DFT results

RPBE//rev-vdW-DF2 run on the reaction CHCHCHO* → CHCHCH* + O* on Cu(111) (remark: not checked against measurements) finished: reaction energy (each species adsorbed separately) = 0.99 eV
RPBE//r2SCAN+rVV10 run on GaF3(01-12) surface with one added formula unit of GaF3, reaction Ga* + 3 F* + 2 SiCl4(g) → GaFCl2(g) + 2 SiFCl3(g) at the added Ga atom (originally bonded to 6 F), 2.01 nm² cell (remark: r2SCAN+rVV10 missed its lab check on which materials etch) finished: overall reaction energy per atom removed = -0.73 eV
HSE06-D3//r2SCAN+rVV10 run on CH2F2 adsorbed on silicon (100)-(2×1) with one OH and one H on every dimer, the OH groups lined up on the same side of the row, coverage 0.85 per nm², intact (remark: not checked against measurements) finished: adsorption energy (negative if bound) = -0.26 eV
B3LYP-D4/C-PCM run on third transition state in the aqueous cleavage of the Si-N bond of Si(NH2)2F-NHSiH3 (a cluster model of silicon nitride) by F⁻, 3 further explicit waters, etchant at 1 mol/L, associative path; at this point: Si-F forms finished: Si-N distance (bond to the leaving group) = 1.764 Å, magnitude of the imaginary frequency = 157 cm-1, Si-F distance (forming bond) = 2.309 Å, angle between the forming bond and the bond to the leaving group = 169 degrees
RPBE on rescaled rev-vdW-DF2 geometries run on substitutional Cu at the Si site 3.3 Å below the Ni/Si-terminated NiSi(010) surface, axes b < a < c (remark: the same calculation in rev-vdW-DF2 missed its lab check on pure metals) finished: substitution energy (Cu taken from solid Cu, Si returned to solid Si) = 1.08 eV, segregation energy (from the like site 5.0 Å deep, negative if this site is favored) = -0.10 eV
scalar-relativistic r2SCAN run on pair of neutral C and Lu atoms in vacuum, lowest electronic state found finished: energy of the next electron configuration found above the lowest (1.6 Å apart) = 0.57 eV
r2SCAN run on glassy Ga2O3, O atom (bonded to 3 Ga; 3.20 Å from the defect) at interstitial H (charge -1; as a hydroxyl; nearest metals Ga at 2.4 Å, Ga at 2.5 Å, Ga at 2.5 Å, Ga at 2.6 Å and Ga at 2.9 Å) (remark: such values missed their lab check; a learned potential made the glass; metals trap two of the electrons, and in HSE06 such forms are almost never as stable as charge +1) finished: quadrupole coupling C_Q of ¹⁷O = 6.95 MHz, field-gradient asymmetry η = 0.20
optB88-vdW//rev-vdW-DF2 run on the reaction TiCl3* → TiCl2* + Cl* on Si/Ti-terminated C54-TiSi2(131) (axes a < b < c) (remark: the same calculation in rev-vdW-DF2 missed its lab check) finished: activation barrier from the adsorbed reactant = 0.77 eV